Calculated properties

| crystal | case | method | remark | result |
|---|---|---|---|---|
| pristine (100) surface of TiN | reaction [C5H7O2]* + RuCpEt(CO)2 → [C5H7O2]Ru(C5H5)Et(CO)* + CO (RuCpEt(CO)2 = dicarbonyl(cyclopentadienyl)(ethyl)ruthenium) at a full inhibitor layer of acetylacetone (enol) (bound by Hacac → C5H7O2* + ½ H2; 3.4 per nm²), less one molecule per cell,, in-plane cell area 1.78 nm² | rev-vdW-DF2//r2SCAN+rVV10 | not checked against measurements; from a constrained structure, not a true saddle; other bonds change too | ΔE_TS (vs. separated reactants) 2.98 eV |
| OH-terminated monoclinic HfO2(-111) (2.3 terminal and 2.3 bridging OH nm⁻²) | reaction O-H* + HfCl4 → O-HfCl3* + HCl at a full inhibitor layer of butanethiol (bound by BuSH + OH* → C4H9S* + H2O; 3.8 per nm²), less one molecule per cell,, in-plane cell area 1.31 nm² | optB88-vdW//r2SCAN+rVV10 | not checked against measurements; from a constrained structure, not a true saddle | ΔE_TS (vs. separated reactants) -1.20 eV; surface reaction barrier starting from the adsorbed state 0.65 eV; TS energy on the inhibited surface relative to that on the uninhibited surface, each at its best site 0.96 eV |
| amorphous SiO2 with 4.1 OH per nm² | reaction O-H* + MoO2Cl2 → O-MoO2Cl* + HCl at a full inhibitor layer of (dimethylamino)dimethyl(octyl)silane (bound by SiMe2(nOct)(NMe2) + H* → SiC10H23* + C2H7N; 2.8 per nm²), less one molecule per cell,, 1.45 nm² cell | HSE06-D3(BJ)//r2SCAN+rVV10 | not checked against measurements; one patch of a glass that a learned potential made; the reference layer relaxed to a lower form; the slab has a lower form | ΔE_TS (vs. separated reactants) 0.22 eV; surface reaction barrier starting from the adsorbed state 0.99 eV; ΔE_r for forming the adsorbed products from the non-interacting reactants 0.11 eV; reaction energy including product desorption, relative to the separated reactants 0.06 eV |
| bare W(110) surface | reaction C9H13O3Si* + H2O → SiPh(OMe)3 + OH* at a full inhibitor layer of trimethoxy(phenyl)silane (bound by SiPh(OMe)3 → SiC9H13O3* + ½ H2; 1.3 per nm²), in-plane cell area 1.48 nm² | r2SCAN+rVV10 | this method missed its lab check on layers' densities and losses; a higher saddle may lie on the way; crowded by its periodic images; some of the layer's molecules broke further as it was packed | ΔE_TS (vs. separated reactants) -0.04 eV |
| bare Ru(0001) surface | reaction RuO4 → RuO4* (between the inhibitors) at a full inhibitor layer of butanoic acid (bound by nPrCOOH → C4H7O2* + ½ H2; 6.3 per nm²), less one molecule per cell,, in-plane cell area 1.57 nm² | optB88-vdW//r2SCAN+rVV10 | not checked against measurements; the inhibitors move aside, over an unknown barrier; the top may be a constrained point on the way into the layer | ΔE_TS (vs. separated reactants) -0.19 eV |
| bare Cu(111) surface | reaction [C5H4N]* + HfCp2Me2 → Me* + [C5H4N]Hf(C5H5)2Me* (HfCp2Me2 = bis(cyclopentadienyl)dimethylhafnium) at a full inhibitor layer of pyridine (bound by pyridine → C5H4N* + ½ H2; 4.7 per nm²), in-plane cell area 1.48 nm² | rev-vdW-DF2//r2SCAN+rVV10 | not checked against measurements; from a constrained structure, not a true saddle | ΔE_TS (vs. separated reactants) 4.76 eV; surface reaction barrier starting from the adsorbed state 5.29 eV |
| non-crystalline Al2O3 with 7.2 surface OH groups per square nanometer | reaction O-H* + ZnEt2 → O-ZnEt* + C2H6 (ZnEt2 = diethylzinc) at a full inhibitor layer of aniline (bound by aniline + OH* → C6H6N* + H2O; 4.5 per nm²), in-plane cell area 1.11 nm² | rev-vdW-DF2//r2SCAN+rVV10 | not checked against measurements; one patch of a glass that a learned potential made; the slab has a lower form | ΔE_TS (vs. separated reactants) 1.74 eV; surface reaction barrier starting from the adsorbed state 2.14 eV; TS energy on the inhibited surface relative to that on the uninhibited surface, each at its best site 2.16 eV; ΔE_r for forming the adsorbed products from the non-interacting reactants -0.83 eV; reaction energy including product desorption, relative to the separated reactants -0.62 eV |
| bare Pt(111) surface | reaction Ru(EtCp)(dmpd) → C14H19Ru* + H* (by C-H scission; Ru(EtCp)(dmpd) = (2,4-dimethylpentadienyl)(ethylcyclopentadienyl)ruthenium), in-plane cell area 1.07 nm² | optB88-vdW//r2SCAN+rVV10 | r2SCAN+rVV10 missed its lab check on barriers; a higher saddle may lie on the way; crowded by its periodic images; its electronic state is in doubt | ΔE_TS (vs. separated reactants) -1.68 eV |